## a free-standing (101) film of 6 cation layers cut from tetragonal (P42/nmc) Hf0.5Zr0.5O2, indexed on a 3.6 × 3.6 × 5.2 Å cell, Hf and Zr in alternate planes, with 2 H2O taken up on each face, doped with 1 La for Hf and 1 interstitial H per 45 Å² cell, dopants in the outermost cation layer at the face with the higher vacuum level before doping
r²SCAN+rVV10 results
remark: not checked against measurements
effective coordination number averaged over La sites: 7.6
average bond length around lanthanum: 2.481 Å
average net Bader charge per La atom: 2.21 e
smallest La-to-H distance r_min: 3.08 Å
mean Δ(bond vector) far from dopants: 0.01 Å